| crystal | symmetry | case | functional | remark | result |
|---|---|---|---|---|---|
| YGaAl6N8 | P-42m, #111 | neutral missing Al atom (site 1 of 3), 32-atom simulation cell | B1WC | doubtful: the cell, or its vacuum, may be too small for this result | theoretical largest Eg near the Fermi energy 1.475 eV; theoretical electronic gap between occupied and empty levels 1.475 eV; total spin magnetic moment of the cell 1 μ_B; largest atomic spin magnetic moment 0.336 μ_B |
| Li3VS3Se | R3m, #160 | - | TASK | - | median optical excitation energy 5.315 eV |
| Nb5Pd4Au | P4/mmm, #123 | (101) surface plane, film 11.1 angstroms in thickness | r²SCAN | - | N(E) within ~0.2 eV of EF 0.901 states/eV per atom |
| La2Ag3CuSn4 | P-4m2, #115 | neutral antisite Cu on the Ag sublattice (5-fold site), 30-atom simulation cell | HSE06 | - | N(E) within ~0.4 eV of EF 0.318 states/eV per atom |
| Mg3IrCu2 | P-3m1, #164 | (10-10) surface plane, film 3.8 angstroms in thickness | HSE06 | doubtful | N(E) within ~0.2 eV of EF 0.228 states/eV per atom |
| NiHfAs2 | - | (001)-oriented film, ca. 13 Å thick, in the ordered crystal's own setting, outermost As sites occupied by Sb | PBEsol | - | theoretical energy gap 0.00 eV |
| Ca2FePbO6 | P21/c, #14 | Li atom occupying a Ca lattice site, 1 out of 8 | r²SCAN | not the ground state | total spin magnetic moment of the cell 14.99 μ_B; largest atomic spin magnetic moment 3.745 μ_B |
| Sc3S2 | R-3c, #167 | (0001) surface plane, film 11.7 angstroms in thickness | PBEsol | - | surface energy 1.32 J/m^2 |
| cubic perovskite barium zirconate | - | Ti atom occupying a Zr lattice site, 1 out of 8 | optB88-vdW | doubtful: it includes the strain energy of another functional's geometry | substitution energy 1.04 eV |
| MgCdS2 | Pna21 | (100) surface, 7.1 Å film | HSEsol | doubtful: it includes the strain energy of another functional's geometry | surface energy 0.49 J/m^2 |
| Ba4Pd8As4Bi3Sb | Amm2, #38 | - | MS-PBEl | doubtful: it includes the strain energy of another functional's geometry | ΔHf -0.76 eV per atom |
| SrTiPt2Al | I-4m2, #119 | Ge atom occupying an Al lattice site, 1 out of 5 | r²SCAN | - | substitution energy 0.46 eV |
| MnCo5Ga4 | P4/mmm | - | r2SCAN+rVV10 | doubtful | theoretical energy gap 0.00 eV |
| SrPd2P4 | - | (100)-oriented film, ca. 10 Å thick, in the ordered crystal's own setting, outermost P sites occupied by Sb | PBEsol | doubtful | N(E) within ~0.2 eV of EF 0.175 states/eV per atom |
| ordered In0.75Al0.25As | R3m, #160 | neutral As self-interstitial, 48-atom supercell, referenced to the pure elements | TM | doubtful: it includes the strain energy of another functional's geometry | formation energy E_f 1.83 eV |
| Bi2Sb2Te3 | R-3m, #166 | (11-20) surface plane, film 6.6 angstroms in thickness | HSE06 | doubtful: it includes the strain energy of another functional's geometry | surface energy 0.35 J/m^2 |